Ga4SbP3 (P63mc) by r2SCAN meta-GGA => energy of mixing from GaP and GaSb in the P63mc structure 45.05 meV/atom